Calculated properties

r2SCAN+rVV10 gives SiH2(NMe2)2 adsorbed on Ru(0001), with a quarter layer of O in hcp hollows (2×2) (coverage 0.99 × 10¹⁴ cm⁻², molecular state) (remark: at best metastable, as a reacted form is lower in r2SCAN+rVV10; a bond of the surface opens) a sum of the net atomic Bader charges over the adsorbate of 0.61 e and an adsorption-induced work function change of -0.95 eV.